First-principles data

When an interstitial F atom next to an interstitial H atom in quartz (SiO₂) (P3₂21, trigonal) (+1 charge state, S = 1/2, symmetry close to C1) is calculated with r2SCAN on HSE06 geometries (remark: HSE06, which gave the structure, may spread the hole too far), the summed spin population Σρ(F) is 0.15 electrons, the summed spin population Σρ(H) is 0.00 electrons, the summed spin population Σρ(O) is 0.87 electrons and the summed spin population Σρ(Si) is -0.02 electrons.
We ran DD-PBE0 on HSE06 geometries on O-site F next to O-site N in monoclinic HfO₂ (P2₁/c, monoclinic) (q = -1, S = 1/2, 4-fold and 3-fold coordinated O sites with mean Hf–O distances of 2.20 and 2.08 Å, approximate C1 symmetry) and found that its summed spin population Σρ(F) is 0.01 electrons, its summed spin population Σρ(Hf) is 0.63 electrons, its summed spin population Σρ(N) is 0.00 electrons and its summed spin population Σρ(O) is 0.35 electrons.